Si0.5Ge0.5(100)-(2×1):H, one H per dimer atom, with an Cl areal density of 6.5 nm⁻² replacing H, recoil ejection of SiCl from the surface, kick along the outward normal to the group SiCl as a whole, which has 3 Si-Ge bonds to the surface and whose Si lies 2.03 Å below the highest atom, 1.22 nm² cell at 0 K / PBEsol on r²SCAN geometries (remark: not checked against measurements) / frozen-fragment dissociation energy for loss of neutral SiCl 5.48 eV